Calculated properties

Crystal & Space group & System & Functional & Calculated bandgap energy [eV] \\
\hline
hexagonal Hf$_{4}$ZnC$_{2}$S & P$\bar{6}$m2, no. 187 & using the Hf$_{4}$ZnN$_{2}$S cell parameters & hybrid DFT (HSE06) & 0.00 \\
nitratine (NaNO$_{3}$) & R$\bar{3}$c, no. 167 & - & DD-r²SCANH & 8.44 \\
tetragonal HfMnRu$_{2}$ & P4/mmm, no. 123 & - & r²SCAN-L & 0.00 \\
orthorhombic MgCd$_{2}$Se$_{2}$Te & Cmc2$_{1}$, no. 36 & - & hybrid DFT (HSE06) & 1.50 \\